Calculated properties

Formula & Space group & Method & Result \\
\hline
AlAsO3 & R-3, #148 & r²SCAN+rVV10 & shear modulus 38 GPa; Young's modulus 92 GPa \\
rhombohedral CsGeCl3 & R3m & r2SCAN & bulk modulus 12 GPa \\
Co5S8 & F-43m & r2SCAN & net magnetic moment 0.09 μB per atom \\
K2VAsO5 & Pma2, #28 & HSE06 & theoretical band gap 1.01 eV \\